compound  space group  system  method  result  expt.
4H-Cu  -  -  DFT (PBEsol)  near-Fermi-level density of states (DOS, window half-width ≈ 0.2 eV) 0.312 states/eV per atom; free-carrier plasma energy averaged over all directions 8.716 eV; ω_p (basal plane) 8.716 eV; bare c-axis plasma frequency ω_p,c 8.717 eV; mean ρ_0 × λ over crystal directions 6.696 10⁻¹⁶ Ω m²; basal-plane ρλ 6.561 10⁻¹⁶ Ω m²  Cu (Fm-3m): plasma energy 9 eV (approximate, Drude plasma energy), plasma energy 9.3 eV (bulk, Drude parameter), plasma energy 9.04 eV (unscreened Drude value)
HfTaZrSi₆  P2  on the lattice of HfTaVSi6  vdW-DF-cx  near-Fermi-level density of states (DOS, window half-width ≈ 0.2 eV) 0.254 states/eV per atom  -
InYO₂  R-3m  -  DFT (PBEsol)  near-Fermi-level density of states (DOS, window half-width ≈ 0.2 eV) 0.209 states/eV per atom; Fermi velocity averaged over the Fermi surface 5.338 10⁵ m/s; polycrystalline shear modulus in the Voigt-Reuss-Hill approximation 37.33 GPa; E_VRH 100.7 GPa; elastic stiffness coefficient c11 152.0 GPa; elastic stiffness coefficient c12 71.03 GPa  -
MnIn  P6/mmm  -  optB88-vdW+SOC  near-Fermi-level density of states (DOS, window half-width ≈ 0.2 eV) 1.185 states/eV per atom; maximum spin magnetic moment on a single atom 3.042 Bohr magnetons; highest atom-resolved orbital moment m_L in absolute value 0.013 Bohr magnetons  -